DFT results

At the r2SCAN ΔSCF on r2SCAN+rVV10 geometries level, a surface Hf atom (bonded to 6 O, and to N of the adsorbate; 1.5 Å below the adsorbate-free surface's top heavy atom) beside intact adsorbed trimethyl(pyrrolidino)silane on hydroxyl-covered monoclinic HfO2(-111) with OH densities of 2.3 nm⁻² (terminal) and 2.3 nm⁻² (bridging) (coverage 0.76 per nm²) (remark: its lab check passed, but had no case like this; less sure for a transition metal in a compound) shows a Hf 4f7/2 core-level shift with respect to the substrate line of 0.21 eV, a Hf 4f7/2 CLS in the initial-state approximation, relative to the substrate peak of 0.20 eV and a final-state contribution to the Hf 4f7/2 core-level shift relative to the substrate peak of 0.01 eV.